Calculated properties

We ran r2SCAN+rVV10 on the reaction Sn-O + H2O → Sn-OH + H-O of one molecule with one Sn-O bond in SnO2 in the amorphous state (at one 2.22 Å bond picked as typical, with the attacked Sn bonded to 7 O, and the leaving O to 3 Sn at angles of 113° and 139° to the bond, at the transition state) (remark: a learned potential made the glass; the attacked bond doesn't fully break) and found that its imaginary wavenumber with the rest of the glass held still is 648 cm-1, its distance from the attacked Sn to the leaving O is 3.13 Å, its distance from the attacked Sn to the molecule's O is 2.07 Å, its distance from the molecule's O to the transferred H is 2.10 Å and its distance from the leaving O to the transferred H is 0.96 Å. We ran r2SCAN+rVV10 on rev-vdW-DF2 geometries on an ordered monolayer of the alcohol C10H5F17O (R-OH → RO* + ½ H2, R = 1H,1H,2H,2H-perfluorodecyl) on bare Pt(111) (2.5 molecules per nm², 1 per cell) (remark: this kind of calculation missed its lab check; such changes were mostly too negative) and found that its change in work function on coating is 0.25 eV.